compound & case & theory & remark & harmonic normal-mode frequency [cm⁻¹] & harmonic freq. (deuterated, H → D) [cm⁻¹] \\
\hline
OH-terminated α-cristobalite SiO$_2$(101) with 4.9 single Si-OH groups per nm² & band of the bend of OH bonded to Si (the 2nd highest in wavenumber of 3 such; one mode per cell) at the reacting site after the step O-H* + HfCp(NMe2)3 → O-Hf(C5H5)(NMe2)2* + HNMe2, 1.6 nm² per periodic cell & r²SCAN+rVV10 & such values missed their lab check in r2SCAN+rVV10; the product may have lower forms & 1032 & 786 \\